Calculated properties

BEEF-vdW predicts that YTi₃N₅ (space group Cmcm) (compare: mixture) has a formation energy in BEEF-vdW of -1.462 eV per atom, a spread of the formation energy over BEEF-vdW's ensemble of 0.241 eV per atom, a spread of the energy above the mixture of its competing phases of 14 meV per atom and a share of the ensemble in which it lies below the mixture of its competing phases of 1 %.
r2SCAN meta-GGA gives BaMgCo₂N₂ (space group P4₂/mcm) a net magnetic moment of 0.00 μB per atom.
r2SCAN meta-GGA predicts that FeInO₃ (space group Pna2₁) has a gain of a spin spiral over the lowest collinear order of 0.0 meV per magnetic atom, a share of a twist's cost that competing couplings take away of 15 %, an angle from collinear of the spiral's nearest spins that turn of 0.00 ° and a twist of the spin spiral of 0 ° per nm.
r2SCAN meta-GGA gives FeAl₂ (space group P4/mmm) a lead of parallel spins over the best other order of -80.8 meV per magnetic atom.
r2SCAN meta-GGA gives Sc₄Mg₃Ag₃ (space group P4/nmm) (remark: the magnetic order is undecided) a net magnetic moment of 0.04 μB per atom.
r2SCAN meta-GGA gives K₂Nb₃SbO₁₁ (space group C2/c) a formation energy of -2.57 eV per atom.
r2SCAN meta-GGA predicts that LuFe₄P₂ (space group P4₂/mnm) has a bulk modulus of 138 GPa.
HSE06 hybrid DFT predicts that MgHgZn2Te4 (space group I-4) has a theoretical band gap of 1.78 eV.